{"formula": "Ge2TeS", "case": "2D sheet", "xc": "PBE", "mixing enthalpy ΔH_mix with respect to GeS and GeTe in the same 2D structure [meV per atom]": 20.02}